Calculated properties

Au2HgSiSe4 in I-42m / PBEsol / formation enthalpy: -0.1 eV per atom
K2PbCl4 in C2/m, No. 12, biaxially strained by +0.8% in the (001) plane / r2SCAN / E(ε) − E(0): 0.178 meV/atom / avg. in-plane stress (+ = tension): 0.220 GPa
ScRhInAl4 in P4/mmm, No. 123 / PBEsol / stiffness matrix element C33: 189.5 GPa / stiffness matrix element C44: 55.87 GPa / Poisson's ratio (Hill): 0.257 / longitudinal wave speed c_L in a polycrystal: 6.048 km/s / isotropic aggregate V_S: 3.460 km/s / θ_D^el: 440.6 K
ZnSnBi2 in I-42d, No. 122 / r2SCAN / cell length a: 6.504 Å / c lattice constant: 13.12 Å / crystallographic density D_x: 7.203 g/cm3 / average distance from each atom to its closest neighbor: 2.777 Å
SrAsH in R3m, No. 160 / HSE06 / electron effective mass: 0.37 m_0
Cd5Hg2Te7 in R3m, No. 160 / r2SCAN+D4 (remark: doubtful: it includes the strain energy of another functional's geometry) / formation enthalpy: -0.4 eV per atom
1T-TaS2, -2.25% [11-20] uniaxial strain / PBEsol / N(E) within ~0.2 eV of E_F: 0.490 states/eV per atom / average Fermi velocity: 5.400 10⁵ m/s
TaMoW2Co8 in P3m1, No. 156 / PET-OMat-S (machine-learned potential) / K_0: 221 GPa
HfGeSeTe3 in Cmc21, No. 36, under an applied pressure of 4 GPa / PET-OMAD-S+D3(BJ) (machine-learned potential) / mean atomic volume: 23 Å³ per atom
In2HfBr2I4 in C2/m, No. 12 / PBEsol (remark: doubtful) / electron effective mass: 0.91 m_0
C14H12Cl6Si2 in P-1, No. 2, biaxially strained by +1% in the (001) plane / HSE06+D3 / d_max from C to its first coordination shell: 1.512 Å
Li3AsO4 in P-43n, No. 218 / PBEsol / absorption edge at α = 10 μm⁻¹: 4.736 eV / reflectance at 589 nm: 8.976 % / index of refraction n for 589 nm light: 1.855 / imaginary part of the refractive index at 589 nm: 0.000 / index of refraction n for 193 nm light: 1.953 / imaginary part of the refractive index at 193 nm: 0.771
La8Cu2Ag in C2/m, -2.4% biaxial strain in the (010) plane, other dimensions held / LDA / N(E) within ~0.4 eV of E_F: 1.132 states/eV per atom
Ti6O in P-31c, No. 163, biaxially strained by +1.2% in the (10-10) plane / PBEsol / calculated band gap E_g: 0.0 eV
TaAg in Pm-3m / PBEsol / formation enthalpy: 0.6 eV per atom
Cd6Co in R-3, No. 148 / PBEsol+DMFT / largest screened d-shell local moment in the paramagnetic phase: 0.584 Bohr magnetons / highest instantaneous on-site magnetic moment of the d electrons: 1.413 Bohr magnetons / QP mass enhancement: 1.633
ScPd5Al4 in P4/mmm, No. 123 / HSE03 / calculated band gap E_g: 0.0 eV
La2Fe2CoPtB4 in C222, -1.5% uniaxial strain along [001] / HSE06 / N(E) within ~0.2 eV of E_F: 0.271 states/eV per atom / E(ε) − E(0): 3.309 meV/atom / axial stress under uniaxial loading (tensile positive): -5.106 GPa
Rb2NaCoH6 in P-3m1, No. 164 / r2SCAN (remark: doubtful) / electron effective mass: 1.21 m_0
La2Nb2SiO9 in C2/m / PBEsol / formation enthalpy: -3.1 eV per atom
Cd6S5Te in C2, No. 5 / PET-OMat-S+D3(BJ) (machine-learned potential) / formation enthalpy: -0.6 eV per atom
Ti2Fe2Rh2SiAl in P-4m2, No. 115, at the lattice parameters of Ti2Fe2Rh2GaAl / r2SCAN / N(E) within ~0.2 eV of E_F: 0.410 states/eV per atom / spin polarization near the Fermi level: 99.38 % / maximum site-projected spin moment: 0.923 Bohr magnetons
corundum-type V2O3 in R-3c, -0.5% biaxial strain in the (11-20) plane / PBEsol (remark: doubtful) / reflectance at 589 nm: 50.88 % / index of refraction n for 589 nm light: 2.236 / imaginary part of the refractive index at 589 nm: 2.781 / index of refraction n for 193 nm light: 2.338 / imaginary part of the refractive index at 193 nm: 1.077
Hf2Mn3Fe in R-3m, No. 166 / SevenNet-l3i5 (machine-learned potential) / formation enthalpy: -0.3 eV per atom